## Ge, As–vacancy pair (As(Ge)–Va(Ge)), at the measured lattice, charge -2, spin 1/2, about Cs symmetry, nucleus: Ge with 4 Ge at 2.46 to 2.51 Å, 4.45 Å from the atom with the most spin, mean of 2 alike
DD-PBE0 on HSE06 geometries results
remark: probably depends on the cell's size; sensitive to the k-mesh; the isotropic part lacks core polarization
isotropic hyperfine coupling A_iso of the ⁷³Ge nucleus: -5.76 MHz
anisotropic ⁷³Ge hyperfine coupling constant b (A∥ = a + 2b): -0.82 MHz